DFT results

| Crystal | Case | Theory | Result |
|---|---|---|---|
| the gas-phase reaction RuO4 + Si(NH2)3 → RuO3 + Si(O)(NH2)3 | second reactant: a molecular model of a K centre, which is a threefold Si with an unpaired electron; surface modeled: silicon nitride | ωB97X-D3(BJ) | Hirshfeld charge q(Ru) in the first product 0.79 e; newly formed Si–O bond distance in product 2 1.67 angstrom; Mayer bond order (MBO) of the newly formed Si–O bond in the second product 1.16; Si Hirshfeld charge (product 2) 0.47 e |
| gas-phase abstraction Ru(EtCp)2 + OH → Ru(cyclo[C(CH2CH2)CHCHCHCH])(EtCp) + H2O | - | ωB97X-D3(BJ) | Hirshfeld charge q(Ru) in the first product 0.29 e; newly formed O–H bond distance in product 2 0.96 angstrom; Mayer bond order (MBO) of the newly formed O–H bond in the second product 1.00; O Hirshfeld charge (product 2) -0.33 e |
| RuF₄ + HF abstraction channel of the gas-phase H + RuF₅ reaction | - | ωB97X-D3(BJ) | Hirshfeld charge q(Ru) in the first product 0.99 e; newly formed H–F bond distance in product 2 0.93 angstrom; Mayer bond order (MBO) of the newly formed H–F bond in the second product 0.97 |
| gas-phase abstraction Ru(EtCp)(dmpd) + CH3 → Ru(CH3C(CH2)CHC(CH2)CH2)(EtCp) + CH4 | dmpd: 2,4-dimethylpentadienyl | ωB97X-D3(BJ) | Hirshfeld charge q(Ru) in the first product 0.41 e; newly formed C–H bond distance in product 2 1.10 angstrom; Mayer bond order (MBO) of the newly formed C–H bond in the second product 1.00; C Hirshfeld charge (product 2) -0.17 e |
| gas-phase abstraction Ru(cymene)(tmm) + H → Ru(cyclo[C(CH(CH3)2)CHCHC(CH2)CHCH])(tmm) + H2 | cymene: p-cymene, tmm: trimethylenemethane | ωB97X-D3(BJ) | Hirshfeld charge q(Ru) in the first product 0.35 e; internuclear distance R(H–H) of the bond created in the second product 0.76 angstrom; bond order (Mayer) of the H-H bond created in the second product 1.00 |